| Formula | Space group | Functional | Result | measured |
|---|---|---|---|---|
| tetragonal LiNSr | P4_2/mmc, #131 | r²SCAN shifted to the HSE06 gap | refractive index at long wavelengths 2.34; electronic permittivity 5.47; refractive index at 589 nm 2.72; birefringence at long wavelengths 0.167; birefringence at 589 nm 0.465; onset of direct absorption at 1 per μm 2.01 eV | - |
| monoclinic BaSr5Te6 | C2/m, #12 | r²SCAN+rVV10 shifted to the HSE06 gap | refractive index at long wavelengths 2.33; electronic permittivity 5.42; refractive index at 589 nm 2.50; birefringence at long wavelengths 0.001; birefringence at 589 nm 0.001; onset of direct absorption at 1 per μm 3.06 eV | - |
| ZnGaAlO4 | Imma | r²SCAN shifted to the HSE06 gap | refractive index at long wavelengths 1.81; electronic permittivity 3.27; refractive index at 589 nm 1.83; birefringence at long wavelengths 0.022; birefringence at 589 nm 0.024; Abbe number 55 | - |
| triclinic C4H12N2O8P2Zn2 | P-1, #2 | r²SCAN+rVV10 shifted to the HSE06 gap | refractive index at long wavelengths 1.62; electronic permittivity 2.64; refractive index at 589 nm 1.64; birefringence at long wavelengths 0.018; birefringence at 589 nm 0.019; Abbe number 75 | - |
| cubic Cs2F6PbSr | Fm-3m, #225 | r²SCAN shifted to the HSE06 gap with spin–orbit coupling | refractive index at long wavelengths 1.58; electronic permittivity 2.48; refractive index at 589 nm 1.59; Abbe number 44; onset of direct absorption at 1 per μm 5.69 eV; calculated onset above band gap 0.06 eV | - |
| monoclinic C9H13Cl2NO2 | P2_1, #4 | r²SCAN+rVV10 shifted to the HSE06 gap | refractive index at long wavelengths 1.67; electronic permittivity 2.79; refractive index at 589 nm 1.69; birefringence at long wavelengths 0.035; birefringence at 589 nm 0.037; Abbe number 45 | - |
| monoclinic MgMn4O8 | C2/m, #12 | r²SCAN+U shifted to the HSE06 gap | refractive index at long wavelengths 2.33; electronic permittivity 5.43; refractive index at 589 nm 2.47; birefringence at long wavelengths 0.322; birefringence at 589 nm 0.382; Abbe number 11 | - |
| trigonal BaF6KV | P3m1, #156 | r²SCAN+U shifted to the HSE06 gap | refractive index at long wavelengths 1.54; electronic permittivity 2.37; refractive index at 589 nm 1.55; birefringence at long wavelengths 0.023; birefringence at 589 nm 0.024; Abbe number 80 | - |
| monoclinic Ba2CaO12Os3 | C2, #5 | r²SCAN shifted to the HSE06 gap | refractive index at long wavelengths 2.78; electronic permittivity 7.73; refractive index at 589 nm 2.31; birefringence at long wavelengths 0.345; birefringence at 589 nm 0.490; onset of direct absorption at 1 per μm 1.45 eV | - |
| wurtzite CdS | P6_3mc, #186 | r²SCAN+rVV10 shifted to the HSE06 gap | refractive index at long wavelengths 2.28; electronic permittivity 5.21; refractive index at 589 nm 2.47; birefringence at long wavelengths 0.007; birefringence at 589 nm 0.003; onset of direct absorption at 1 per μm 2.26 eV | refractive index = 2.5 (average index), electronic permittivity = 5.32, size of the birefringence = 0.023 (cadmium yellow pigment) |
| rhombohedral BiLa3Te3 | R-3, #148 | r²SCAN shifted to the HSE06 gap with spin–orbit coupling | refractive index at long wavelengths 3.47; electronic permittivity 12.0; refractive index at 589 nm 3.66; birefringence at long wavelengths 0.195; birefringence at 589 nm 0.010; onset of direct absorption at 1 per μm 0.76 eV | - |
| monoclinic LaNa3Te6Y2 | C2/m, #12 | r²SCAN shifted to the HSE06 gap with spin–orbit coupling | refractive index at long wavelengths 2.59; electronic permittivity 6.69; refractive index at 589 nm 2.93; birefringence at long wavelengths 0.155; birefringence at 589 nm 0.285; onset of direct absorption at 1 per μm 2.59 eV | - |